amorphous SiO2 with 4.1 OH per nm², band of the antisymmetric C-H stretch of CH3 bonded to C (4 modes per cell) at the reacting site after the step O-H* + O-Hf(NEtMe)3* → (O)2Hf(NEtMe)2* + HNEtMe (earlier: Hf(NEtMe)4 binds at O-H and loses NEtMe as HNEtMe), 1.5 nm² cell
functional: rev-vdW-DF2
remark: such values missed their lab check in r2SCAN+rVV10; one small patch, and a learned potential made the glass; the product may have lower forms
intensity-weighted average harmonic wavenumber: 3013 cm⁻¹

bare monoclinic HfO2(-111), band of the antisymmetric C-H stretch of CH3 bonded to Si (6 modes per cell) at the reacting site after the step SiMe3(NMe2) → SiMe3* + NMe2*, 1.3 nm² cell
functional: r2SCAN+rVV10
remark: such values missed their lab check in r2SCAN+rVV10; the product may have lower forms
intensity-weighted average harmonic wavenumber: 3090 cm⁻¹
ν_anh (Morse estimate): 2962 cm⁻¹
harmonic frequency of the deuterated isotopologue (D replacing H): 2285 cm⁻¹

baddeleyite (ZrO2), complex of a magnesium dopant on a zirconium site and a carbon dopant on an oxygen site, charge +2, at a 3-fold site of O, C1 symmetry, local vibrational mode: the 2nd highest of 3, mainly a stretch of O-C
functional: r²SCAN
remark: its lab check passed, but had no case like this
harmonic frequency: 1107 cm⁻¹
harmonic frequency with ¹³C substituted for ¹²C at the defect C atom: 1081 cm⁻¹
¹⁸O-labelled mode wavenumber in the harmonic approximation (label replacing one ¹⁶O at 1.34 Å from the C of the defect): 1086 cm⁻¹

sinoite (Si2N2O), complex of a vacant silicon site and antisite oxygen on the nitrogen sublattice, charge -3, C1 symmetry, further mode above the host's phonon bands: the highest of 2, largest on an N with 2 Si as neighbours
functional: r²SCAN
harmonic frequency: 1281 cm⁻¹

MgO, complex of a sodium dopant on a magnesium site and a nitrogen dopant on an oxygen site, charge +3, C1 symmetry, local vibrational mode: the 2nd highest of 3, an asymmetric O-N-O stretch
functional: RPBE at r2SCAN's lattice
remark: its lab check passed, but had no case like this
harmonic frequency: 803 cm⁻¹

wurtzite GaN (P63mc), vacancy of Ga next to interstitial H, charge -2, Cs symmetry, local vibrational mode: the 2nd highest of 4, a bend or wag of H across its bond to N
functional: r²SCAN
harmonic frequency: 1043 cm⁻¹
harmonic LVM frequency for ¹⁵N instead of ¹⁴N at one nitrogen located 1.03 Å from the defect hydrogen: 1041 cm⁻¹

Si, complex of interstitial hydrogen and a substitutional indium atom, charge 0, C1 but nearly Cs symmetry, local vibrational mode: the highest of 2, mainly a stretch of Si-H
functional: PBEsol at r2SCAN's lattice
remark: rough, as the stretch pulls hard on its neighbours
harmonic frequency calculated in the 64-atom host supercell with one k-point: 2049 cm⁻¹

gaseous NiOCl⁺, singlet, rearranged, cation of: chlorooxonickel
functional: ωB97X-D3(BJ)
remark: lacks the spin-orbit correction
harmonic frequency ω_1 (of 3 modes, lowest first): 130 cm⁻¹
harmonic frequency ω_2 (of 3 modes, lowest first): 240 cm⁻¹
harmonic frequency ω_3 (of 3 modes, lowest first): 921 cm⁻¹

β-Si3N4, complex of a germanium dopant on a silicon site and a carbon dopant on a silicon site, charge +1, C1 symmetry, local vibrational mode: the 2nd highest of 2
functional: RPBE at r2SCAN's lattice
harmonic frequency: 1229 cm⁻¹

gaseous ZnHI⁺, doublet, cation of: hydridoiodozinc
functional: ωB97X-D3(BJ)
harmonic frequency ω_1 (of 4 modes, lowest first): 199 cm⁻¹
harmonic frequency ω_2 (of 4 modes, lowest first): 310 cm⁻¹
harmonic frequency ω_3 (of 4 modes, lowest first): 331 cm⁻¹
harmonic frequency ω_4 (of 4 modes, lowest first): 2046 cm⁻¹

Co(0001) with no preadsorbed species, band of the rock of CH2 bonded to C and S (mixed with the rock of CH3 bonded to C; one mode per cell) at the reacting site after the step EtSH → SEt* + H* (EtSH dissociates at a bond to H), 0.8 nm² per periodic cell
functional: r2SCAN+rVV10
remark: such values missed their lab check in r2SCAN+rVV10; the product may have lower forms
harmonic vibrational frequency: 760 cm⁻¹
harmonic frequency of the deuterated isotopologue (D replacing H): 561 cm⁻¹

gaseous PF2Br⁻, doublet, anion of: bromodifluorophosphine
functional: ωB97X-D3(BJ)
harmonic frequency ω_1 (of 6 modes, lowest first): 79 cm⁻¹
harmonic frequency ω_2 (of 6 modes, lowest first): 102 cm⁻¹
harmonic frequency ω_3 (of 6 modes, lowest first): 151 cm⁻¹
harmonic frequency ω_4 (of 6 modes, lowest first): 375 cm⁻¹
harmonic frequency ω_5 (of 6 modes, lowest first): 647 cm⁻¹
harmonic frequency ω_6 (of 6 modes, lowest first): 816 cm⁻¹

clean Si0.25Ge0.75(001)-2×1, gain peak (mostly the Si-H stretch of SiH bonded to two Ge and Si) in the infrared difference spectrum (after less before, reacting groups only, field normal to the surface, 20 cm-1 line width) of the step SiH4(g) → SiH3* + H* (at the two atoms of one dimer (bare Si and bare Si)), 2.5 nm² per periodic cell
functional: r2SCAN+rVV10
remark: the product may have lower forms
harmonic vibrational frequency: 2152 cm⁻¹

Si0.5Ge0.5(100)-(2×1), with one H on each dimer atom, band of the symmetric Hf-N stretch of N bonded to two C and Hf (mixed with the rock of CH3 bonded to N; one mode per cell) at the reacting site after the step Si-H* + Hf(NMe2)4 → Si-Hf(NMe2)3* + HNMe2, 1.2 nm² cell
functional: rev-vdW-DF2
remark: one random arrangement of the alloy; the product may have lower forms
harmonic vibrational frequency: 524 cm⁻¹

AlN(10-10), with one NH2 on each top Al and one H on each top N, band of the N-H stretch of NH bonded to Al and Hf (one mode per cell) at the reacting site after the step N-H* + Hf(NEtMe)4 → N-Hf(NEtMe)3* + HNEtMe, 0.9 nm² cell
functional: GGA-PBEsol
remark: the product may have lower forms
harmonic vibrational frequency: 3295 cm⁻¹

zircon-type HfSiO4, complex of interstitial hydrogen and an aluminum dopant on a silicon site, charge 0, C1 symmetry, local vibrational mode: the highest of 4, mainly a stretch of O-H
functional: PBEsol at r2SCAN's lattice
remark: rough, as the stretch pulls hard on its neighbours
harmonic frequency: 3115 cm⁻¹

hydroxylated α-Al2O3(0001), with 15.3 bridging OH per nm², band of the bend of OH bonded to two Al (the 3rd highest in wavenumber of 3 such; one mode per cell) at the reacting site after the step O-H* + Hf(OMe)4 → O-Hf(OMe)3* + MeOH, 1.4 nm² cell
functional: rev-vdW-DF2
remark: such values missed their lab check in r2SCAN+rVV10; the product may have lower forms
harmonic vibrational frequency: 1006 cm⁻¹

bare Ru(0001), band of the umbrella of CH3 bonded to O (one mode per cell) at the reacting site before the step OMe* + H* → MeOH (earlier: MeOH dissociates at a bond to H), 1.0 nm² cell
functional: rev-vdW-DF2
remark: such values missed their lab check in r2SCAN+rVV10
harmonic vibrational frequency: 1397 cm⁻¹

4H-SiC, complex of a vacant carbon site and antisite silicon on the carbon sublattice, 4H polytype, charge +2, C1 symmetry, local vibrational mode: the highest of 2, in a phonon gap
functional: RPBE at r2SCAN's lattice
remark: its lab check passed, but had no case like this
harmonic frequency: 654 cm⁻¹

gaseous Cu(NH2)⁺, doublet, cation of: amidocopper
functional: ωB97X-D3(BJ)
harmonic frequency ω_1 (of 6 modes, lowest first): 467 cm⁻¹
harmonic frequency ω_2 (of 6 modes, lowest first): 617 cm⁻¹
harmonic frequency ω_3 (of 6 modes, lowest first): 645 cm⁻¹
harmonic frequency ω_4 (of 6 modes, lowest first): 1557 cm⁻¹
harmonic frequency ω_5 (of 6 modes, lowest first): 3474 cm⁻¹
harmonic frequency ω_6 (of 6 modes, lowest first): 3561 cm⁻¹

monoclinic InGaZnO4 (P2/m), complex of a nitrogen dopant on an oxygen site and a lithium dopant on a zinc site, Ga and Zn ordered in rows, charge +3, C1 symmetry, local vibrational mode: the highest of 3 found about its light atoms
functional: r²SCAN
remark: its lab check passed, but had no case like this; further local modes may be missing
harmonic frequency: 1134 cm⁻¹
harmonic vibrational frequency with the defect's ¹⁴N replaced by ¹⁵N: 1113 cm⁻¹
¹⁸O-labelled mode wavenumber in the harmonic approximation (label replacing one ¹⁶O at 1.33 Å from the N of the defect): 1113 cm⁻¹

gaseous GaFBr, name: bromofluorogallium
functional: ωB97X-D3(BJ)
harmonic frequency ω_1 (of 3 modes, lowest first): 132 cm⁻¹
harmonic frequency ω_2 (of 3 modes, lowest first): 298 cm⁻¹
harmonic frequency ω_3 (of 3 modes, lowest first): 661 cm⁻¹

gaseous InHCl2, name: dichlorohydridoindium
functional: ωB97X-D3(BJ)
harmonic frequency ω_1 (of 6 modes, lowest first): 104 cm⁻¹
harmonic frequency ω_2 (of 6 modes, lowest first): 376 cm⁻¹
harmonic frequency ω_3 (of 6 modes, lowest first): 381 cm⁻¹
harmonic frequency ω_4 (of 6 modes, lowest first): 393 cm⁻¹
harmonic frequency ω_5 (of 6 modes, lowest first): 487 cm⁻¹
harmonic frequency ω_6 (of 6 modes, lowest first): 1952 cm⁻¹

clean Si0.75Ge0.25(001)-2×1, band of the Si-Si stretch of SiH2 bonded to Si (one mode per cell) at the reacting site after the step Si2H6(g) → Si2H5* + H* (at the two atoms of one dimer (bare Si and bare Si)), 2.4 nm² per periodic cell
functional: GGA-PBEsol
remark: the product may have lower forms
harmonic vibrational frequency: 399 cm⁻¹